{"compound": "clean (10-10) surface of AlN", "system": "Si atom (in Cl4Si2; bonded to 2 Cl and Si, and to N of the surface; one of 2 alike) of reacted Si2Cl6 (split into Cl4Si2 (on Al and N) and 2 × Cl (on Al)), coverage 1.08 per nm²", "method": "r2SCAN+rVV10", "remark": "other products may be lower", "min. Si-Cl bond distance [Å]": 2.02, "length of the longest silicon–chlorine bond [Å]": 2.18, "interatomic distance between bonded Si atoms [Å]": 2.36, "d(Si–N_surf) [Å]": 1.72, "height along the surface normal, measured from the adsorbate-free slab's topmost heavy atom [Å]": 1.8}